DFT results

Ac2AgO4 (space group I4/mmm) | DFT (r2SCAN) | O2 release energy 1.87 eV per molecule | first-stage gravimetric O2 release capacity 2.6 %
Cs4PbO4 (space group Cmcm) | DFT (r2SCAN) (remark: the crystal is unstable) | O2 release energy 1.70 eV per molecule
TlBa2PaO6 (space group R-3) | DFT (r2SCAN) | O2 release energy 3.01 eV per molecule | first-stage gravimetric O2 release capacity 2.0 %
Rb2NaMnO4 (space group P21/m) | a search for the first decomposition (r2SCAN+U), in part estimated by learned potentials | O2 release energy 5.27 eV per molecule | first-stage gravimetric O2 release capacity 3.8 %
LiBa2IO6 (space group Fm-3m) | DFT (r2SCAN) | O2 release energy 2.70 eV per molecule | first-stage gravimetric O2 release capacity 12.7 %
pyrite-type platinum dioxide | DFT (r2SCAN) (remark: the crystal is unstable) | O2 release energy 1.12 eV per molecule
KAgO2 (space group Cmcm) | DFT (r2SCAN) (remark: the crystal is unstable) | O2 release energy 0.81 eV per molecule